Computed values

compound, space group, theory, result
In4LiPd3, R-3m, r2SCAN meta-GGA, coherence length ξ of the defect-free superconductor calculated with the r2SCAN functional 1030 nm; defect-free London length λ_L with the r2SCAN functional 35 nm; electron–phonon coupling constant times mean square phonon energy in r2SCAN 73 meV²; Allen–Dynes logarithmic average frequency 8.0 meV
Ge2Pt, Pnnm, r2SCAN meta-GGA, coherence length ξ of the defect-free superconductor calculated with the r2SCAN functional 1127 nm; defect-free London length λ_L with the r2SCAN functional 55 nm; electron–phonon coupling constant times mean square phonon energy in r2SCAN 127 meV²; ω_log (r2SCAN) 12.7 meV; depairing critical current density in the clean limit 3 MA/cm²